Simulation summary

Task: estimate the r2SCAN+rVV10 result for a Si atom (in C3H9Si; bonded to 3 C, and to O of the surface) of reacted SiHMe3 (split into C3H9Si (on O) and OH (with O from the slab, with no bond to the surface)) on bare Cu2O (111) substrate (adsorbate coverage of 0.81 per nm²) (remark: another termination may be more stable; the surface is metastable, as it has a lower form; includes a rearrangement of the slab; other products may be lower).
Answer: shortest bond length Si-C 1.85 Å, longest bond length Si-C 1.86 Å, bond length Si-O (to the surface) 1.70 Å and height above the adsorbate-free surface's top heavy atom 2.5 Å